First-principles data

Crystal & Space group & System & Theory & Remark & Result \\
\hline
CaAl4 & I4/mmm & (100) surface, 8.6 Å film & HISS & - & work function 4.0 eV \\
SnCuZr & P6$_3$mc & (11$\bar{2}$0) face, slab thickness = 4.4 Å & HISS & - & work function 4.2 eV \\
Heusler InAu$_2$Dy & - & - & WC & - & magnetic moment per atom 1.2 μB/atom \\
CrLi$_5$Cl$_8$ & Cmmm & point defect Cr$_{Li}^{0}$ (site 2 of 2), 28-site supercell & MS1 & - & theoretical ε(lowest unoccupied) − ε(highest occupied) 0.000 eV \\
Ni$_6$PdMn & P$\bar{6}$m2 & - & PBEsol & - & average volume per atom 11 Å3/atom \\
Ga$_4$Co$_4$CaSr & F222 & - & MACE-MPA-0 (machine-learned potential) & - & heat of formation -0.2 eV atom⁻¹ \\
HfNH & F$\bar{4}$3m & (110) face, slab thickness = 10.4 Å & PBEsol & - & E$_{vac}$ − E$_{VBM}$ 4.5 eV \\
MgIr2O6 & P42/mnm & neutral Mg vacancy, 36-atom cell, from the pure elements & r2SCAN & doubtful & defect formation energy 7.4 eV \\